Simulation summary

[r2SCAN+rVV10] Ce-substituted perovskite SrZrO3 (1 Ce on Zr sites per 8 formula units), P-1 structure at its equilibrium lattice parameters (remark: not checked against measurements): effective coordination number of Zr = 6, largest displacement of Zr from its ideal site = 0.00 Å, mean bond length of Ce = 2.213 Å, shortest bond of Ce = 2.211 Å, effective coordination number of Ce = 6, largest displacement of Ce from its ideal site = 0.00 Å
[r2SCAN+rVV10] perovskite BaZrO3 with 4 Hf for Zr in 8 formula units, one quasi-random cell, stress-free, space group P42/mmc (remark: not checked against measurements): effective coordination number of Zr = 6, largest displacement of Zr from its ideal site = 0.00 Å, mean bond length of Hf = 2.085 Å, shortest bond of Hf = 2.080 Å, effective coordination number of Hf = 6, largest displacement of Hf from its ideal site = 0.00 Å